r2SCAN+rVV10 predicts that inverse perovskite Ba3PbO (Pm-3m) has a shortest Ba–O distance of 2.73 angstrom and a shortest Ba–Pb distance of 3.86 angstrom.

r²SCAN gives CaYIn4O8 (calcium yttrium indium oxide) (R3m) a shortest In–O distance of 2.18 angstrom, a shortest Ca–O distance of 2.23 angstrom and a shortest Y–O distance of 2.24 angstrom.

r2SCAN+rVV10 predicts that C8H12Cl4FeN6 (P-1) has a shortest N–H distance of 1.02 angstrom, a shortest C–H distance of 1.08 angstrom, a shortest C–N distance of 1.32 angstrom, a shortest Fe–N distance of 2.13 angstrom, a shortest H–Cl distance of 2.16 angstrom and a shortest Fe–Cl distance of 2.43 angstrom.

r²SCAN gives CrCo5Pt6 intermetallic (Immm) a shortest Co–Pt distance of 2.64 angstrom and a shortest Cr–Pt distance of 2.67 angstrom.

r²SCAN gives Ag6ZnIn3 intermetallic (P2_1/m) a NN Ag–Ag separation of 2.81 angstrom, a shortest Ag–Zn distance of 2.82 angstrom and a shortest Ag–In distance of 2.87 angstrom.

r2SCAN+rVV10 gives ZnTe (P42/mnm) a shortest Zn–Te distance of 2.61 angstrom.

r²SCAN gives Na3In2RhO6 (C2/m) a shortest Rh–O distance of 2.09 angstrom, a shortest In–O distance of 2.19 angstrom and a shortest Na–O distance of 2.36 angstrom.

r2SCAN+U predicts that MnGeO4 (I4_1md) has a shortest Ge–O distance of 1.87 angstrom and a shortest Mn–O distance of 1.89 angstrom.